First-principles data

| formula | case | theory | remark | common logarithm of the fraction of sites occupied by the intact molecule at equilibrium at 250 °C, disregarding reactions |
|---|---|---|---|---|
| amorphous SiO2 with 4.1×10¹⁴ OH/cm² | ethanol adsorbed, 1.45 nm² surface unit cell, gas-phase pressure of 10 Pa | transition-state theory on optB88-vdW//r2SCAN+rVV10 | not checked against measurements; one patch of a glass that a learned potential made; the slab has a lower form | -2.7 |